Calculated properties

Crystal, Space group, System, Functional, Remark, Result
Ta2Ni3PdAu2, I212121, -, PBEsol, -, density of states within about 0.4 eV of the Fermi level 0.667 states/eV per atom; highest zone-centre vibration of the computed cell 247.6 cm⁻¹; energy relative to the C222 order -21.77 meV/atom
Al6Si5, R-3c, at p = 5 GPa, HSE06, -, hole mass (harmonic mean over directions) 0.354 m_e
ordered GeSe0.5Te0.5, -, "ultrathin sheet, uniaxial ε = -1.5% along the shortest lattice translation", PBEsol, -, transverse strain in the plane 0.991 %
MnFe, Pmma, -, BEEF-vdW, doubtful, volume 10.5 Å³/atom
MoZr2Ge2, P4/mbm, -, MACE-MPA-0 (machine-learned potential), without LO-TO splitting, highest zone-center phonon 244 cm-1
B3AlP3As, Pmm2, -, GFN1-xTB (tight binding), -, bulk modulus 127 GPa
C2H8IN, C2/m, -, optB88-vdW, doubtful, hole mass (harmonic mean over directions) 1.727 m_e
C2N2Se, Cmce, at p = 6 GPa, HSE06+D3(BJ), without LO-TO splitting, highest zone-center phonon 2353 cm-1
ScLiK2Br6, P4/mcc, -, r²SCAN, -, median energy of the optical transitions 8.422 eV; energy relative to the I4/m order 32.41 meV/atom
MgAu4P2, P42/mnm, -, HSE06, -, density of states within about 0.4 eV of the Fermi level 0.105 states/eV per atom
BiCo2MgO6, R3, at p = 8 GPa, PBEsol, -, volume 9.6 Å³/atom
SnLu2Se, R-3m, -, HSE06, -, lowest optical phonon at the zone centre (negative if imaginary) 83.58 cm⁻¹
ZnAg2La4Mg, R-3m, uniaxial strain ε = -0.5% along [0001], HSE06, -, volume 28.8 Å³/atom
CuAg3Zn2Si2S8, P1, -2% uniaxial strain along [010], r²SCAN, -, electron effective mass 0.24 m_e
CrTi3Se8, P-3m1, -, HSE06, -, calculated band gap 0.00 eV
cubic VSrO3, -, "[110], [001] shear strain component = +4.5%", revTPSS, -, density of states within about 0.2 eV of the Fermi level 0.332 states/eV per atom